Simulation summary

Within GGA-PBEsol, BaO6RhW [P312, No. 149] is found to have a heat of formation of -1.99 eV atom⁻¹.
Within MACE-MPA-0 (machine-learned potential), FeS6V2 [C2/m, No. 12] (remark: doubtful: it includes the strain energy of another functional's geometry) is found to have a heat of formation of -0.64 eV atom⁻¹.
C8MoSi5W2 [R3m, No. 160] was studied in GGA-PBEsol, where its heat of formation equals 0.16 eV atom⁻¹.
Ga2PdPt3Y2 [P3m1, No. 156] was studied in r²SCAN, where its heat of formation equals -1.10 eV atom⁻¹.
Ga2LaPd [Cmcm, No. 63] was studied in BEEF-vdW, where its heat of formation equals -0.76 eV atom⁻¹.
Within LAK, AlPdZn2 [P63/mmc, No. 194] (remark: doubtful: it includes the strain energy of another functional's geometry) is found to have a heat of formation of -0.33 eV atom⁻¹.
ScZr3Co8 [R3m] was studied in r²SCAN (remark: doubtful: a missing or small moment may come from starting with too little spin, or none), where its heat of formation equals -0.16 eV atom⁻¹.
Within LAK, Pd6SbY [P4/mmm, No. 123] (remark: doubtful: it includes the strain energy of another functional's geometry) is found to have a heat of formation of -0.51 eV atom⁻¹.
Within optB88-vdW, selenium dioxide [I41/amd, No. 141] is found to have a heat of formation of -0.24 eV atom⁻¹. When SeO2 (tetragonal, P42/mbc) is measured, the formation enthalpy is -225.4 kJ/mol, or -0.7787 eV/atom (298.15 K).
rhombohedral CuLaO3 was studied in RPA@r2SCAN, where its heat of formation equals -2.14 eV atom⁻¹.
As4HfNbTi4Zr2 [Amm2, No. 38] was studied in r²SCAN, where its heat of formation equals -0.99 eV atom⁻¹.
Mo2S3Se3Ta [Cm, No. 8] was studied in r2SCAN+D3(BJ) (remark: doubtful: it includes the strain energy of another functional's geometry), where its heat of formation equals -0.96 eV atom⁻¹.